At the PBEsol on HSE06 geometries level, the antimony–vacancy complex (Sb_{Sn}–V_{Sn}) in tetragonal rutile SnO2 (charge -2, spin 1/2, about C1 symmetry, nucleus: Sn with 6 O at 2.04 to 2.09 Å, 3.98 Å from the atom with the most spin) (remark: not fully relaxed) shows a net spin on the atom (in its Voronoi cell) of -0.001 electrons.
According to r²SCAN on HSE06 geometries, a substitutional beryllium impurity at the silicon site in 3C-SiC (3C polytype, charge -1, spin 1/2, about C3v symmetry, nucleus: Si with 4 C at 1.88 to 1.89 Å, 4.64 Å from the atom with the most spin, mean of 3 alike) has a net spin on the atom (in its Voronoi cell) of 0.005 electrons.
According to PBEsol on HSE06 geometries, the lanthanum–titanium complex (La_{Hf}–Ti_{Hf}) in ordered Hf0.5Zr0.5O2 in #7 (polar orthorhombic phase, Hf and Zr in alternate (001) planes, charge 0, spin 1/2, about C1 symmetry, nucleus: Zr with 7 O at 2.03 to 2.29 Å, 2.26 Å from the atom with the most spin) (remark: a lower, rearranged state exists) has a net spin on the atom (in its Voronoi cell) of -0.004 electrons.
At the HSE06 level, C on As's site next to a vacancy of As in zinc-blende GaAs in F-43m (charge -1, spin 1/2, about C1 symmetry, nucleus: Ga with 3 As at 2.50 to 2.61 Å and 1 Ga at 2.84 Å, 3.56 Å from the atom with the most spin) (remark: this charge is never the stable one) shows a net spin on the atom (in its Voronoi cell) of 0.049 electrons, a net s spin on the atom (in its PAW sphere) of 0.017 electrons, a net p spin on the atom (in its PAW sphere) of 0.011 electrons and a net d spin on the atom (in its PAW sphere) of 0.007 electrons.
According to DD-PBE0 on HSE06 geometries, the barium–tin complex (Ba_{Hf}–Sn_{Hf}) in monoclinic HfO2 in #14 (charge -1, spin 1/2, about C1 symmetry, nucleus: Hf with 7 O at 1.98 to 2.34 Å, 2.23 Å from the atom with the most spin) has a net spin on the atom (in its Voronoi cell) of -0.013 electrons.
According to DD-PBE0 on HSE06 geometries, a substitutional manganese impurity at the zirconium site in monoclinic ZrO2 (charge -1, spin 2, about C1 symmetry, nucleus: Zr with 7 O at 2.06 to 2.31 Å, 3.3 Å from the atom with the most spin) has a net spin on the atom (in its Voronoi cell) of 0.006 electrons.
According to r²SCAN on HSE06 geometries, Mn on La's site in hexagonal La2O3 in P-3m1 (charge +2, spin 1, about C3v symmetry, nucleus: La with 7 O at 2.32 to 2.85 Å, 3.43 Å from the atom with the most spin, mean of 3 alike) has a net spin on the atom (in its Voronoi cell) of 0.005 electrons.
At the PBEsol on HSE06 geometries level, the silicon–vacancy complex (Si_{Ga}–V_{P}) in zinc-blende GaP (charge +1, spin 1/2, about Cs symmetry, nucleus: P with 4 Ga at 2.35 to 2.38 Å, 5.89 Å from the atom with the most spin, mean of 2 alike) (remark: this charge is never the stable one) shows a net spin on the atom (in its Voronoi cell) of 0.041 electrons.
According to HSE06, a substitutional selenium impurity at the nitrogen site in beta-Si3N4 (charge -2, spin 1/2, on the N site with 3 Si at a mean 1.74 Å, about C1 symmetry, nucleus: Si with 3 N at 1.78 to 1.85 Å and 1 Si at 2.45 Å, 3.03 Å from the atom with the most spin) (remark: this charge is never the stable one) has a net spin on the atom (in its Voronoi cell) of 0.087 electrons, a net s spin on the atom (in its PAW sphere) of -0.002 electrons, a net p spin on the atom (in its PAW sphere) of 0.013 electrons and a net d spin on the atom (in its PAW sphere) of 0.015 electrons.
According to PBEsol on HSE06 geometries, a substitutional platinum impurity at the indium site in ZB InP (charge +1, spin 1, about Cs symmetry, nucleus: In with 4 P at 2.55 to 2.60 Å, 4.13 Å from the atom with the most spin, mean of 2 alike) (remark: the ground state is unsure) has a net spin on the atom (in its Voronoi cell) of 0.026 electrons.
At the HSE06 level, the gold–iron complex (Au_{Si}–Fe_{i}) in diamond cubic Si (charge +1, spin 1, about Cs symmetry, nucleus: Si with 4 Si at 2.35 to 2.41 Å and 1 Fe at 2.66 Å, 2.66 Å from the atom with the most spin) (remark: may be spin-contaminated) shows a net spin on the atom (in its Voronoi cell) of 0.009 electrons, a net s spin on the atom (in its PAW sphere) of 0.001 electrons and a net p spin on the atom (in its PAW sphere) of 0.005 electrons.
According to DD-PBE0 on HSE06 geometries, substitutional gold in diamond-cubic Ge in #227 (at the measured lattice, charge 0, spin 1/2, about Cs symmetry, nucleus: Ge with 3 Ge at 2.43 to 2.48 Å and 1 Au at 2.48 Å, with the most spin, mean of 2 alike) (remark: sensitive to the k-mesh) has a net spin on the atom (in its Voronoi cell) of 0.123 electrons.
At the PBEsol on HSE06 geometries level, the fluorine–hydrogen complex (F_{O}–H_{i}) in zircon-type ZrSiO4 (charge -1, spin 1/2, about C1 symmetry, nucleus: Zr with 7 O at 2.19 to 2.35 Å and 1 F at 2.30 Å, with the most spin) shows a net spin on the atom (in its Voronoi cell) of 0.494 electrons.
At the HSE06 level, the aluminum–fluorine complex (Al_{Si}–F_{O}) in sinoite (Si2N2O) (charge -1, spin 1/2, about C1 symmetry, nucleus: Si with 3 N at 1.75 to 1.78 Å and 1 F at 1.93 Å, with the most spin) (remark: this charge is never the stable one) shows a net spin on the atom (in its Voronoi cell) of 0.439 electrons, a net s spin on the atom (in its PAW sphere) of 0.073 electrons, a net p spin on the atom (in its PAW sphere) of 0.113 electrons and a net d spin on the atom (in its PAW sphere) of 0.018 electrons.
According to HSE06, the fluorine–fluorine complex (F_{O}–F_{O}) in theta-Al2O3 (charge -1, spin 1/2, on the O site with 3 Al at a mean 1.83 Å and the O site with 3 Al at a mean 1.79 Å, about C1 symmetry, nucleus: F with 2 Al at 1.81 to 1.82 Å, part of the defect, 3.0 Å from the atom with the most spin) has a net spin on the atom (in its Voronoi cell) of 0.011 electrons and a net p spin on the atom (in its PAW sphere) of 0.002 electrons.
At the HSE06 level, a substitutional technetium impurity at the silicon site in zinc-blende Si0.5Ge0.5 in #216 (an ordered alloy, charge 0, spin 1/2, about D2d symmetry, nucleus: Si with 4 Ge at 2.40 Å, 7.85 Å from the atom with the most spin, mean of 8 alike) shows a net spin on the atom (in its Voronoi cell) of -0.001 electrons and a net p spin on the atom (in its PAW sphere) of -0.001 electrons.